Simulation summary

PBEsol predicts that ordered Cd0.5Zn0.5O in R3m has a theoretical density of 6.257 g cm⁻³, a mean nearest-neighbour distance of 2.018 Å, a length of lattice vector a of 3.366 Å, a unit cell dimension c of 17.02 Å and an avg. NN distance at the O site (4 neighbors) of 2.090 Å.
PBEsol predicts that Ag2Mg2CS in P4mm has a theoretical density of 4.906 g cm⁻³, a mean nearest-neighbour distance of 2.227 Å, a length of lattice vector a of 4.082 Å, a unit cell dimension c of 6.266 Å and a mean first-shell distance at the Ag site of 2.972 Å.